compound; space group; case; functional; remark; ⁴⁷Ti isotropic hyperfine coupling constant [MHz]; A_dip(⁴⁷Ti) (A∥ = A_iso + 2A_dip) [MHz]
rutile TiO2; P42/mnm; Ru on Ti's site, charge -1, spin 1/2, about D2h symmetry, nucleus: Ti with 6 O at 1.94 to 2.01 Å, 3.57 Å from the atom with the most spin, mean of 4 alike; DD-PBE0 on HSE06 geometries; hardly checked against measurements for such a metal; 0.74; 0.20
hafnium oxide; Pca21; interstitial O neighboring Ti incorporated on the Hf sublattice, charge +1, spin 1/2, about C1 symmetry, nucleus: Ti with 8 O at 1.91 to 2.70 Å, part of the defect, 2.16 Å from the atom with the most spin; HSE06; "transition-metal guests' couplings missed their lab check; this charge is never the stable one; the electron may be partly the host's own"; 1.67; 0.23